DFT results

| formula | symmetry | case | method | result | lab value |
|---|---|---|---|---|---|
| L12 Ir3Ti | Pm-3m | - | DFT-r2SCAN | lattice constant a 3.851 Å | a = 3.847 Å (L1_2) |
| zinc-blende beryllium selenide | F-43m | Co-on-Be substitution, 1 in 16 | DFT-HSE06 | lattice constant a 5.176 Å; mean distance from the doped site to its 4 nearest neighbours 2.391 Å; change in volume per atom 1.888 % | - |
| ZnMgSSe | Cm | - | DFT-HSE06 | lattice constant a 14.81 Å; lattice constant b 4.019 Å; lattice constant c 9.570 Å; density 3.635 g/cm³; mean distance to the nearest neighbour 2.407 Å; β of the conventional cell 105.0 ° | - |
| In7N2P3As2 | Cm | Sn-on-As substitution (site 1 of 2), 25% Sn | DFT-r2SCAN | lattice constant a 13.46 Å; lattice constant b 3.980 Å; lattice constant c 12.26 Å; mean distance from the doped site to its 4 nearest neighbours 2.741 Å; change in volume per atom 1.558 % | - |
| WAlO4 | C2/m | Mg substituting for W, 25% Mg | DFT-r2SCAN | lattice constant a 9.070 Å; lattice constant b 5.846 Å; lattice constant c 4.535 Å; mean distance from the doped site to its 6 nearest neighbours 2.073 Å; change in volume per atom 1.227 % | - |
| BiLaO4 | P21/c | Hf-on-Bi substitution, 1 in 4 | DFT-r2SCAN | lattice constant a 7.897 Å; lattice constant b 5.679 Å; lattice constant c 7.979 Å; mean distance from the doped site to its 6 nearest neighbours 2.090 Å; change in volume per atom -1.275 % | - |
| Y2PrMg5 | Fmmm | - | DFT-PBEsol | lattice constant a 7.445 Å; lattice constant b 7.447 Å; lattice constant c 14.86 Å; density 3.550 g/cm³; mean distance to the nearest neighbour 3.175 Å; mean distance from Pr to its 8 nearest neighbours 3.197 Å | - |
| SrBa2Sb2 | P-3m1 | Bi-on-Sb substitution, 1 in 12 | DFT-r2SCAN | lattice constant a 5.806 Å; lattice constant c 7.407 Å; mean distance from the doped site to its 8 nearest neighbours 3.618 Å; change in volume per atom 0.380 % | - |
| Cs2Rb2HgBi2 | R-3m | - | DFT-HSE06 | lattice constant a 6.491 Å; lattice constant c 32.29 Å; density 4.462 g/cm³; mean distance to the nearest neighbour 3.424 Å; shortest distance between two atoms 2.753 Å | - |
| orthorhombic LaScO3 | Pnma | S substituting for O (4-fold site), 1 in 24 | DFT-HSE06 | lattice constant a 5.764 Å; lattice constant b 8.315 Å; lattice constant c 5.695 Å; mean distance from the doped site to its 4 nearest neighbours 2.587 Å; change in volume per atom 3.013 % | - |
| Ti3Al2 | R-3m | Zr substituting for Ti (next to 7 Al and 7 Ti), 1 in 21 | DFT-r2SCAN | lattice constant a 4.501 Å; lattice constant c 14.27 Å; mean distance from the doped site to its 14 nearest neighbours 3.013 Å; change in volume per atom 1.142 % | - |
| SnVHf10Sb4 | C2 | W-on-Hf substitution (6-fold site), 1 in 20 | DFT-r2SCAN | lattice constant a 12.29 Å; lattice constant b 10.98 Å; lattice constant c 5.571 Å; mean distance from the doped site to its 6 nearest neighbours 2.801 Å; change in volume per atom -1.312 % | - |
| 6R-tantalum diselenide | - | Cl-on-Se substitution (site 2 of 4), 1 in 16 | r2SCAN+D3(BJ) | lattice constant a 3.450 Å; lattice constant c 38.13 Å; mean distance from the doped site to its 3 nearest neighbours 2.607 Å; change in volume per atom -0.187 % | - |
| Ga2ZnCuLa | I-4m2 | Co-on-Cu substitution, 1 in 5 | DFT-r2SCAN | lattice constant a 4.295 Å; lattice constant c 10.26 Å; mean distance from the doped site to its 4 nearest neighbours 2.487 Å; change in volume per atom -0.014 % | - |
| 21R-silicon carbide | R3m | Sb-on-Si substitution (site 2 of 7), 3.57% Sb | DFT-r2SCAN | lattice constant a 3.096 Å; lattice constant c 53.12 Å; mean distance from the doped site to its 4 nearest neighbours 2.052 Å; change in volume per atom 1.611 % | - |
| La2PtPdP2 | P-6m2 | Se substituting for P (next to 3 Pd), 1 in 8 | DFT-r2SCAN | lattice constant a 4.259 Å; lattice constant c 8.169 Å; mean distance from the doped site to its 3 nearest neighbours 2.588 Å; change in volume per atom 0.994 % | - |
| zircon-type LuVO4 | I41/amd | W substituting for Lu, 1 in 6 | DFT-r2SCAN | lattice constant a 6.930 Å; lattice constant c 6.256 Å; mean distance from the doped site to its 8 nearest neighbours 2.206 Å; change in volume per atom -1.836 % | - |
| Zn3AuPt2Y3 | P-62m | - | DFT-r2SCAN | lattice constant a 7.317 Å; lattice constant c 3.841 Å; density 9.790 g/cm³; mean distance to the nearest neighbour 2.786 Å; shortest distance between two atoms 2.689 Å | - |
| YCuPbS3 | Pnma | Sn substituting for Pb, 1 in 8 | DFT-HSE06 | lattice constant a 10.27 Å; lattice constant b 3.929 Å; lattice constant c 12.96 Å; mean distance from the doped site to its 7 nearest neighbours 3.059 Å; change in volume per atom -0.097 % | - |
| Y3RhPd2Sn3 | P31m | Ge substituting for Sn, 1 in 9 | DFT-r2SCAN | lattice constant a 7.636 Å; lattice constant c 3.757 Å; mean distance from the doped site to its 12 nearest neighbours 3.097 Å; change in volume per atom -1.348 % | - |
| InHf2N | R-3m | P-on-N substitution, 1 in 7 | DFT-r2SCAN | lattice constant a 3.271 Å; lattice constant c 22.41 Å; mean distance from the doped site to its 6 nearest neighbours 2.427 Å; change in volume per atom 3.286 % | - |
| Zn4Cd4Se7Te | P3m1 | - | DFT-r2SCAN | lattice constant a 4.187 Å; lattice constant c 27.85 Å | - |
| Ni5Rh3 | Cmmm | - | DFT-PBEsol | lattice constant a 7.072 Å; lattice constant b 7.263 Å; lattice constant c 3.626 Å; density 10.74 g/cm³; mean distance to the nearest neighbour 2.514 Å; mean distance from Ni to its 12 nearest neighbours 2.542 Å | - |
| Sn3Ni2 | R-3c | - | DFT-PBEsol | lattice constant a 6.372 Å; lattice constant c 16.34 Å; density 8.210 g/cm³; mean distance to the nearest neighbour 2.528 Å; shortest distance between two atoms 2.528 Å | - |
| chalcopyrite ZnSnP2 | I-42d | Ag substituting for Sn, 1 in 8 | DFT-r2SCAN | lattice constant a 5.645 Å; lattice constant c 11.20 Å; mean distance from the doped site to its 4 nearest neighbours 2.456 Å; change in volume per atom -1.177 % | - |
| Ti2Hf3Ge3 | P63/mcm | Ga-on-Ge substitution, 1 in 12 | DFT-r2SCAN | lattice constant a 7.808 Å; lattice constant c 5.339 Å; mean distance from the doped site to its 11 nearest neighbours 2.837 Å; change in volume per atom 0.183 % | - |
| AlGaAsSb | R3m | Zn-on-Ga substitution (next to 4 As), 1 in 8 | DFT-r2SCAN | lattice constant a 4.165 Å; lattice constant c 41.24 Å; mean distance from the doped site to its 4 nearest neighbours 2.493 Å; change in volume per atom -0.508 % | - |
| Cd4CsP3 | P4/mmm | Te-on-P substitution (4-fold site), 1 in 12 | DFT-r2SCAN | lattice constant a 4.519 Å; lattice constant c 10.60 Å; mean distance from the doped site to its 4 nearest neighbours 2.945 Å; change in volume per atom 2.575 % | - |
| La4IrPdTe2 | P2/m | - | DFT-r2SCAN | lattice constant a 7.466 Å; lattice constant b 4.316 Å; lattice constant c 8.071 Å | - |
| AgLaSrSSe2 | Cmcm | I-on-Se substitution, 1 in 12 | DFT-r2SCAN | lattice constant a 4.275 Å; lattice constant b 13.84 Å; lattice constant c 10.87 Å; mean distance from the doped site to its nearest neighbour 2.919 Å; change in volume per atom 1.077 % | - |
| Sn4CuPd | Fmmm | - | DFT-r2SCAN | lattice constant a 9.355 Å; lattice constant b 9.355 Å; lattice constant c 11.67 Å | - |
| NiAs-type titanium monosulfide | - | O-on-S substitution, 1 in 18 | DFT-r2SCAN | lattice constant a 3.250 Å; lattice constant c 6.372 Å; mean distance from the doped site to its 6 nearest neighbours 2.300 Å; change in volume per atom -1.717 % | - |